According to r2SCAN+U, orthorhombic NiAgF₃ (No. 62) (remark: without LO-TO splitting) has a highest optical phonon frequency at Γ of 514 1/cm.

According to r2SCAN, double perovskite Ca₃TeO₆ has a mean coefficient of linear thermal expansion at 1000 K of 11.0 ppm/K and a mean coefficient of linear thermal expansion at 1300 K of 11.1 ppm/K.